Simulation summary

With r2SCAN+SOC, we obtain for RbKSnBr4 (space group I4mm, tetragonal) a spin-orbit-induced spin splitting in the valence band of 0.00 meV, a k-linear spin-splitting coefficient of the valence band of 0.23 eV Å, a magnitude of the conduction-band spin splitting of 0.00 meV and a spin-splitting coefficient α_CB of 0.34 eV Å.